| compound | symmetry | theory | remark | energy of mixing from ScAlO3 and YAlO3 in the Pnma structure [meV/atom] |
|---|---|---|---|---|
| Y3ScAl4O12 | Pm | rMS-RPBEl | doubtful: it includes the strain energy of another functional's geometry | 9.882 |